First-principles data

Task: estimate the HSE06@PBE result for trigonal AlGaAs₂ (#156).
Answer: calculated Eg (direct) 1.453 eV

Task: estimate the WC result for a sheet of FeBr2 (on the lattice of FeCl2).
Answer: total magnetic moment per atom 1.33 μB per atom